Computed values

NiAs-type NiTe (P6_3/mmc) by DFT-PBE (remark: doubtful) -> mean Fermi velocity ⟨vF⟩ 4.420 10⁵ m/s
NbRe2 intermetallic (P-3m1) by DFT-PBE (remark: doubtful) -> mean Fermi velocity ⟨vF⟩ 6.336 10⁵ m/s
L12 YIn3, under 4 GPa pressure by PW91 (remark: doubtful) -> mean Fermi velocity ⟨vF⟩ 6.918 10⁵ m/s
NaPd intermetallic (Fd-3m) by DFT (LDA) -> mean Fermi velocity ⟨vF⟩ 4.750 10⁵ m/s